Compound  Space group  Method  Result  observed
SiO  C2, #5  r2SCAN  ρ_calc 2.46 g cm⁻³; E_compound − E_competing phases 52 meV atom⁻¹; crystal binding energy relative to isolated atoms 5.97 eV atom⁻¹  SiO (phase not stated): density = 2.1 g/cm³
LaN  Pm-3m  r2SCAN  ρ_calc 8.00 g cm⁻³; crystal binding energy relative to isolated atoms 5.29 eV atom⁻¹; D(E_F) 0.093 per eV per atom  LaN (Fm-3m): density = 6.73 g/cm³, cohesive energy = 1205 kJ/mol, or 6.244 eV per atom (heats of formation)
SnGe₂  Cmc2₁, #36  r2SCAN  ρ_calc 5.48 g cm⁻³; E_compound − E_competing phases 46 meV atom⁻¹; crystal binding energy relative to isolated atoms 3.63 eV atom⁻¹; D(E_F) 0.01 per eV per atom  -
NiGe₄  I4/mmm, #139  r2SCAN  ρ_calc 6.78 g cm⁻³; E_compound − E_competing phases 194 meV atom⁻¹; crystal binding energy relative to isolated atoms 3.95 eV atom⁻¹; D(E_F) 0.39 per eV per atom  -